Computed values

the third transition state in the aqueous cleavage of the Si-O bond of Si(OH)2-O in the ring Si(OH)2O(SiH2O)4 (a cluster model of SiO2) by two HF, 3 further explicit waters, etchant at 1 mol/L, its parts already together, associative path; at this point: Si-O breaks
functional: B3LYP-D4/C-PCM
remark: a structure keeps a stray imaginary mode
r(Si–O_leaving): 2.206 angstrom
absolute value of the imaginary frequency: 114 1/cm

the intermediate in the aqueous cleavage of the Si-O bond of Si(CH3)2-O in the ring Si(CH3)2O(SiH2O)3 (a cluster model of a low-k organosilicate) by acid hydrolysis with H3O⁺, 3 further explicit waters, etchant at 1 mol/L, associative path; at this point: adduct
functional: B3LYP-D4/C-PCM
remark: a structure keeps a stray imaginary mode
r(Si–O_leaving): 2.087 angstrom

first transition state in the aqueous cleavage of the Si-O bond of Si(OH)2-O in the ring Si(OH)2O(SiH2O) (a cluster model of strained SiO2) by HO2⁻ (keeping its O-O bond), 3 further explicit waters, etchant at 1 mol/L, associative path; at this point: Si-O forms
functional: B3LYP-D4/C-PCM
r(Si–O_leaving): 1.697 angstrom
absolute value of the imaginary frequency: 100 1/cm
r(Si–O, forming): 2.772 angstrom
angle between the forming bond and the leaving-group bond: 73 deg

the first intermediate in the aqueous cleavage of the Si-O bond of SiF3-OHf(OH)3 (a cluster model of a silicate of Hf) by acid hydrolysis with H3O⁺, 3 further explicit waters, etchant at 1 mol/L, associative path; at this point: adduct
functional: B3LYP-D4/C-PCM
r(Si–O_leaving): 1.641 angstrom

sixth transition state in the aqueous cleavage of the Si-O bond of SiF3-OAl(OH)3⁻ (a cluster model of a silicate of Al) by OH⁻, 3 further explicit waters, etchant at 1 mol/L, associative path; at this point: Si-O breaks
functional: B3LYP-D4/C-PCM
remark: continuum solvation is poor at so high a charge
r(Si–O_leaving): 2.562 angstrom
absolute value of the imaginary frequency: 82 1/cm

INT2 for Si–O bond cleavage in SiF3-OSi(OH)3 (SiO2 cluster model) by aqueous OH⁻, 6 further explicit waters, etchant at 1 mol/L, associative path; at this point: adduct
functional: B3LYP-D4/C-PCM
r(Si–O_leaving): 1.651 angstrom

first intermediate in the aqueous cleavage of the Si-O bond of SiF3-OZr(OH)3 (a cluster model of a silicate of Zr) by HF, 3 further explicit waters, etchant at 1 mol/L, associative path; at this point: adduct
functional: B3LYP-D4/C-PCM
r(Si–O_leaving): 1.627 angstrom

the intermediate in the aqueous cleavage of the Si-O bond of Si(OH)3-OTi(OH)3 (a cluster model of a silicate of Ti) by H3PO4, 3 further explicit waters, etchant at 1 mol/L, associative path; at this point: adduct
functional: B3LYP-D4/C-PCM
r(Si–O_leaving): 1.669 angstrom

the second transition state in the aqueous cleavage of the Si-O bond of Si(CH3)(OH)2-OSiH3 (a cluster model of a low-k organosilicate) by OH⁻, no further explicit waters, etchant at 1 mol/L, associative path; at this point: Si-O breaks
functional: B3LYP-D4/C-PCM
r(Si–O_leaving): 2.263 angstrom
absolute value of the imaginary frequency: 183 1/cm

the gas-phase protolysis SiH(CH3)2(OH) + H2O → SiH(CH3)(OH)2 + CH4
functional: ωB97X-D3(BJ)
r(Si–O) for the bond formed in the first product: 1.65 angstrom
Mayer bond order of the new Si-O bond in the first product: 1.19
Hirshfeld charge of Si in the first product: 0.46 e
interatomic distance R(H-C) of the newly created bond in the second product: 1.10 angstrom
Mayer bond order between the newly bonded H and C atoms in the second product: 1.00

third saddle point along the reaction path for Si–O bond rupture by H3PO4 in water-solvated SiF3-OSiF3 (cluster model for SiO2), 3 further explicit waters, etchant at 1 mol/L, associative path; at this point: Si-O breaks and 2 H transfers
functional: B3LYP-D4/C-PCM
r(Si–O_leaving): 2.865 angstrom
absolute value of the imaginary frequency: 42 1/cm

second transition state in the aqueous cleavage of the Si-O bond of Si(OH)3-OSi(NH2)3 (a cluster model of silicon oxynitride) by HF2⁻, 3 further explicit waters, etchant at 1 mol/L, associative path; at this point: Si-O breaks
functional: B3LYP-D4/C-PCM
r(Si–O_leaving): 2.311 angstrom
absolute value of the imaginary frequency: 154 1/cm